Calculations on ScHfZnCd (No. 99) (on the lattice of ScHfZnIn) with DFT-PBEsol yield a resistivity from phonons at 300 K (in the basal plane) of 32.86 μΩ cm, a resistivity from phonons at 300 K (along c) of 31.82 μΩ cm, an electron-phonon coupling constant λ of 0.294 and an electrons' mean free path at 300 K of 5.168 nm. Calculations on body-centered cubic Na (-1.5% biaxial strain in the (111) plane) with DFT-PBEsol yield a density of states within about 0.2 eV of the Fermi level of 0.454 states/eV per atom, a mean Fermi velocity of 10.73 10⁵ m/s, a Drude plasma energy (mean over directions) of 6.081 eV, a Drude plasma energy (in the basal plane) of 6.083 eV, a Drude plasma energy (along c) of 6.075 eV and a resistivity times mean free path, ρλ (mean over directions) of 13.79 10⁻¹⁶ Ω m². In experiments on unstrained Na (Im-3m), the plasma energy is 5.91 eV (from optical plasma edge, core polarisation neglected). In experiments on unstrained Na (bcc, Im-3m), the plasma energy is 5.71 eV (optical). Calculations on Ga3BP3Sb (Amm2) with hybrid DFT (HSE06) yield a lowest optical phonon at the zone centre (negative if imaginary) of 38.59 cm⁻¹. With rSCAN, we obtain for Li2Hg2PSb (No. 160) a density of states within about 0.2 eV of the Fermi level of 0.065 states/eV per atom. With DFT (r2SCAN), we obtain for Na2SrPbCl6 (No. 146) a density of 3.217 g/cm³, a mean distance to the nearest neighbour of 2.787 Å, a lattice constant a of 7.203 Å, a lattice constant c of 19.08 Å and a mean distance from the Cl site to its 4 nearest neighbours of 2.860 Å. Calculations on Cd2Zn4S2TeSe3 (No. 5) with MACE-MPA-0+D3(BJ) (machine-learned potential) yield a formation energy of -0.62 eV/atom. With PET-OMAD-S (machine-learned potential), we obtain for PdAl2Se4 (P-42m) a lowest optical phonon at the zone centre (negative if imaginary) of 65.71 cm⁻¹. Calculations on Ta3NbW2Zn2 (I4mm) with PET-OMat-S (machine-learned potential) yield a bulk modulus of 186 GPa. Calculations on SrMg2AsP (No. 164) (2 + 2 superlattice) with PET-MAD-S 1.6 (machine-learned potential) yield a shear modulus (Hill average) of 41.57 GPa, a Young's modulus (Hill average) of 97.80 GPa, an elastic constant C11 of 107.7 GPa, an elastic constant C12 of 25.45 GPa, an elastic constant C13 of 23.56 GPa and an elastic constant C33 of 93.64 GPa. With hybrid DFT (HSE06), we obtain for MgZn3Se2Te2 (No. 6) (on the lattice of CdZn3Se2Te2) a calculated band gap of 1.78 eV. Calculations on Si7C (No. 25) (on the lattice of Ge7C) with DFT (r2SCAN) yield a mean distance to the nearest neighbour of 2.223 Å and a mean distance from the Si site to its first shell of neighbours of 2.363 Å. With DFT-PBEsol, we obtain for TaAu (No. 129) (on the lattice of TaPt) a lowest optical phonon at the zone centre (negative if imaginary) of 105.4 cm⁻¹. Calculations on CuPbAsO4 (No. 2) (-0.75% biaxial strain in the (001) plane) with DFT-PBEsol yield an energy relative to the unstrained cell of 0.529 meV/atom and a mean in-plane stress, positive in tension of -0.648 GPa. Calculations on Ba2SrPbSe4 (No. 10) (+1.5% biaxial strain in the (001) plane) with B3PW91 yield a calculated band gap of 3.28 eV. Calculations on LiIrSe2 (No. 166) (-1.5% biaxial strain in the (11-20) plane) with DFT-PBEsol yield an energy relative to the unstrained cell of 2.878 meV/atom and a mean in-plane stress, positive in tension of -1.728 GPa. With WC, we obtain for Zn4SSeTe2 (No. 8) (-3% uniaxial strain along [010]) (remark: doubtful: the gap is so narrow that the bands may be crossed or inverted) a calculated band gap of 0.12 eV.